DFT results

The reaction [C4H10O3Si]H* + Hf(NMe2)4 → [C4H10O3Si]Hf(NMe2)3* + HNMe2 (Hf(NMe2)4 = tetrakis(dimethylamido)hafnium) at a full inhibitor layer of butyltrihydroxysilane (bound by Si(nBu)(OH)3 + OH* → SiC4H11O3* + H2O; 4.2 per nm²), less one molecule per cell, on amorphous HfO2 with 6.7 OH per nm² (1.19 nm² cell) was studied in optB88-vdW//r2SCAN+rVV10 (remark: not checked against measurements; one patch of a glass that a learned potential made; the reference layer relaxed to a lower form), where its energy of the transition state with respect to the separated reactants equals -1.09 eV, its reaction barrier from the adsorbed state equals 0.15 eV, its reaction energy with the products still adsorbed, referenced to the separated reactants equals -2.13 eV and its E(separated products) − E(separated reactants) equals -1.46 eV.
Within transition-state theory on r2SCAN+rVV10, (cyclopentadienyl)tris(dimethylamido)zirconium adsorbed on pristine (100) surface of TiN (lateral cell area: 1.16 nm²) (remark: not checked against measurements; crowded by its periodic images) is found to have an Arrhenius activation energy E$_{a}$,des for desorption of the intact molecule, T = 250 °C of 2.32 eV, a base-10 logarithm of the Arrhenius A factor for non-dissociative desorption in s⁻¹ at 250 °C of 23.4, a log10 k$_{des}$ (k$_{des}$ in s⁻¹) for desorption of the intact molecule at 150 °C of -4.3, a log10 k$_{des}$ (k$_{des}$ in s⁻¹) for desorption of the intact molecule at 250 °C of 1.0, a log10 k$_{des}$ (k$_{des}$ in s⁻¹) for desorption of the intact molecule at 350 °C of 4.6 and a log10 k$_{des}$ (k$_{des}$ in s⁻¹) for desorption of the intact molecule at 450 °C of 7.1.
The reaction Co(CO)3(NO) → Co(CO)2(NO)* + CO on amorphous SiO2 with 4.1 OH per nm² (1.45 nm² cell, gas at 10 Pa) was studied in transition-state theory on r2SCAN+rVV10 (remark: this method missed its lab check on sticking probabilities; one patch of a glass that a learned potential made; the slab has a lower form), where its Arrhenius activation energy at 250 °C, relative to the adsorbed state equals 1.56 eV, its log₁₀ of the Arrhenius prefactor for the surface reaction starting from the adsorbed state, in s⁻¹, at 250 °C equals 14.4, its log10 k$_{fwd}$ (k$_{fwd}$ in s⁻¹, adsorbed reactant) at 250 °C equals -0.7, its log10(k_−1/s⁻¹) for the reverse step at 250 °C equals 10.5 and its log10 of the reaction probability per surface collision at 250 °C equals -12.6.
The reaction [C6H5N]H* + Hf(NMe2)4 → [C6H5N]Hf(NMe2)3* + HNMe2 (Hf(NMe2)4 = tetrakis(dimethylamido)hafnium) at a full inhibitor layer of aniline (bound by aniline → C6H6N* + ½ H2; 2.7 per nm²), less one molecule per cell, on bare tungsten(110) (lateral cell area: 1.48 nm²) was studied in rev-vdW-DF2//r2SCAN+rVV10 (remark: not checked against measurements), where its reaction energy with the products still adsorbed, referenced to the separated reactants equals -0.84 eV and its E(separated products) − E(separated reactants) equals -0.98 eV.
Within transition-state theory on optB88-vdW//r2SCAN+rVV10, the reaction [C4H9S]* + SiH2(NEt2)2 → NEt2* + [C4H9S]SiH2(NEt2) (SiH2(NEt2)2 = bis(diethylamino)silane) at a full inhibitor layer of butanethiol (bound by BuSH → C4H9S* + ½ H2; 5.7 per nm²), less one molecule per cell, on bare ruthenium(0001) (at a gas pressure of 10 Pa, in a 1.57 nm² simulation cell) (remark: not checked against measurements; from a constrained structure, not a true saddle; the final products' energy is unknown; with estimated vibrations) is found to have a common logarithm of the net per-site reaction rate in s⁻¹ at 150 °C, competition from other reactions ignored of -38.8, a common logarithm of the net per-site reaction rate in s⁻¹ at 250 °C, competition from other reactions ignored of -32.1 and a common logarithm of the net per-site reaction rate in s⁻¹ at 350 °C, competition from other reactions ignored of -27.5.
The reaction Ru(EtCp)2 → C14H17Ru* + H* (by C-H scission; Ru(EtCp)2 = bis(ethylcyclopentadienyl)ruthenium) at a full inhibitor layer of aniline (bound by aniline → C6H6N* + ½ H2; 3.9 per nm²), less one molecule per cell, on bare copper(100) (lateral cell area: 1.01 nm²) was studied in r2SCAN+rVV10 (remark: the inhibitors move aside, over an unknown barrier), where its Bader partial charge on the reacting Cu atom in the transition-state structure equals 0.19 e, its Bader partial charge on the reacting C atom in the transition-state structure equals -0.18 e and its Bader partial charge on the reacting H atom in the transition-state structure equals -0.10 e.